First-principles data

The V(B)⁰ defect in In₃BN₄ [P-43m, no. 215] (supercell of 64 atoms) was studied in PBEsol, where its density of states N(E) averaged over approximately E_F ± 0.4 eV equals 0.320 states/eV per atom. Within HISS, the (1 1 1) surface plane of AuAg₃In₈ [Pm-3m, no. 221] (11.4 Å thick) is found to have a calculated bandgap energy of 0.0 eV. Within HSE03, the (0001) surface plane of AmCl₃ [P6₃/m, no. 176] (4.1 Å thick) is found to have a total magnetic moment per atom of 1.5 μB per atom. Within r2SCAN, Mn5Si3-type Ti₅Si₃ is found to have a lattice parameter along the a axis of 7.444 Å and a c lattice constant of 5.113 Å. When it is measured, a = 7.444 Å (hexagonal). Within DSH, Ga₆AlAs₇ [C2, no. 5] is found to have a calculated largest eigenvalue gap in the neighborhood of the Fermi level of 1.839 eV and a calculated energy separation between the highest filled and lowest empty states of 1.839 eV. Within TM, FeNi₅W₂ [I4/mmm, no. 139] (remark: doubtful: it includes the strain energy of another functional's geometry) is found to have a formation energy referenced to the Pm-3m phases of Fe₃W and Ni₃W of -50.87 meV per atom. Within PBEsol, the (0 0 1) surface plane of Ti₃VC₃ [Cmcm, no. 63] (8.6 Å thick) is found to have a density of states N(E) averaged over approximately E_F ± 0.2 eV of 0.467 states/eV per atom. A vanadium-on-titanium substitution (site 3 of 3) in Ti₃Ta₂NbRu₆ [Fmm2, no. 42] (1 of 6 replaced) was studied in r2SCAN, where its substitution energy E_sub equals 1.0 eV. The (100) surface of HfTi2Si2 [P4/mbm] (3.4 Å film) was studied in r2SCAN+SOC, where its surface formation energy equals 2.6 J/m^2. A vanadium-on-hafnium substitution (site 1 of 3) in Hf₃Ti₂Se₉Te [P3m1, no. 156] (1 of 9 replaced) was studied in PET-OMat-S (machine-learned potential) (remark: doubtful: it includes the strain energy of another functional's geometry), where its substitution energy E_sub equals 2.3 eV. Within HSE06, the Ge(Zn) defect (site 2 of 3) in Zn₃Mo₂O₉ [P2₁/m, no. 11] (1 of 6 replaced) is found to have a calculated largest eigenvalue gap in the neighborhood of the Fermi level of 3.350 eV and a calculated energy separation between the highest filled and lowest empty states of 3.350 eV. Within LAK, the V(B)⁰ defect in Li₂BF₅ [I4₁/amd, no. 141] (supercell of 32 atoms) (remark: doubtful: the cell, or its vacuum, may be too small for this result) is found to have a calculated largest eigenvalue gap in the neighborhood of the Fermi level of 6.649 eV and a calculated energy separation between the highest filled and lowest empty states of 0.000 eV. The (0 1 0) surface plane of Cs₂NaVO₄ [P2₁/m, no. 11] (12.3 Å thick) was studied in vdW-DF-cx (remark: doubtful: it includes the strain energy of another functional's geometry), where its surface formation energy equals 0.5 J/m^2. NbNiB [P-62m, no. 189] was studied in HSE06 (remark: doubtful: the average over energy may be far from the value at the Fermi level itself, and can even change the other way), where its density of states N(E) averaged over approximately E_F ± 0.4 eV equals 0.310 states/eV per atom. Within r2SCAN, the (1 1 0) surface plane of CuBO₂ [I-42d, no. 122] (9.1 Å thick) is found to have a conduction band minimum below the vacuum level of 3.4 eV. Within r2SCAN, Cd₆SeTe₅ [R3, no. 146] is found to have a lattice parameter along the a axis of 7.944 Å and a c lattice constant of 22.55 Å.